Task: estimate the PBEsol result for rhombohedral TiNbC (titanium niobium carbide) (R$\bar{3}$m).
Answer: average DOS within approximately ±0.4 eV of the Fermi level 0.644 states/eV per atom

Q: What does SG4 give for orthorhombic Ru-Ni compound Ru$_2$Ni (Cmcm)?
A: The average DOS within approximately ±0.4 eV of the Fermi level is 1.098 states/eV per atom.